At the r2SCAN+rVV10 level, the chalcopyrite LiInSe<sub>2</sub>(211) surface shows a γ<sub>surf</sub> of 0.7 J/m2.
According to r2SCAN+U, the Zn<sub>2</sub>Mo<sub>3</sub>O<sub>8</sub>(10-13) surface (P6<sub>3</sub>mc) (remark: may be polar) has a γ<sub>surf</sub> of 1.3 J/m2.
At the r2SCAN level, the LiNdTi<sub>2</sub>O<sub>6</sub>(111) surface (Pmc2<sub>1</sub>) shows a γ<sub>surf</sub> of 1.2 J/m2.
According to r2SCAN, the Na<sub>3</sub>Ir<sub>4</sub>Ge<sub>4</sub>(321) surface (I-43m) has a γ<sub>surf</sub> of 1.2 J/m2.
According to r2SCAN, the Ti<sub>4</sub>SiN<sub>2</sub>(130) surface (Cmcm) has a γ<sub>surf</sub> of 1.7 J/m2.
At the r2SCAN level, the ordered Ga<sub>2</sub>Sn<sub>0.125</sub>Ge<sub>0.875</sub>S(100) surface (I-4) shows a γ<sub>surf</sub> of 0.6 J/m2.
At the r2SCAN level, the BiScSe<sub>3</sub>(001) surface (P2<sub>1</sub>/m) shows a γ<sub>surf</sub> of 0.3 J/m2.
At the r2SCAN level, the Nb<sub>36</sub>OsSi<sub>23</sub>(011) surface (Pmm2) shows a γ<sub>surf</sub> of 2.2 J/m2.